First-principles data

crystal; case; theory; remark; initial-state oxygen 1s core-electron binding energy minus its mean value in the film without defects [eV]; initial-state oxygen 1s core-electron binding energy minus that of the same atom without the defect [eV]
amorphous InGaZnO₄ with a low mass density of 5.53 g cm⁻³; "O atom (bonded to 2 In and 1 Zn; to 3 In and 1 Zn without the defect; 3.27 Å from the defect) at interstitial H (charge -1; as a hydroxyl; nearest metals In at 2.6 Å, Ga at 2.6 Å, Ga at 3.1 Å, In at 3.3 Å and Ga at 3.4 Å)"; r²SCAN; "not checked against measurements; a learned potential made the glass; metals trap two of the electrons, and in HSE06 such forms are almost never as stable as charge +1; without the cell's charged background, about 0.2 eV higher per unit of positive charge; with the core hole its sign may differ"; -0.41; -0.59